HSE06 gives zinc-blende silver monoiodide a theoretical band gap of 2.5 eV. When it is measured, the band gap is 2.8 eV (zincblende).
r²SCAN gives monoclinic Li6BaPd [Cm] a formation energy of -0.1 eV per atom.
r²SCAN predicts that trigonal Rb2LiAlF6 [P-3m1] has a theoretical least direct gap of 8.14 eV.
at 0 K, r2SCAN gives monoclinic CaTiGeO5 [Cc] a largest clamped Pockels coefficient r of 69.34 pm/V, a clamped n³r in the best direction of 704.4 pm/V and a largest clamped n³r over the permittivity along the field of 13.13 pm/V.